Simulation summary

orthorhombic ordered Nb₀.₅Ta₀.₅Si (space group Cmmm) was studied in PBE, where its ΔEf equals -0.28 eV/atom.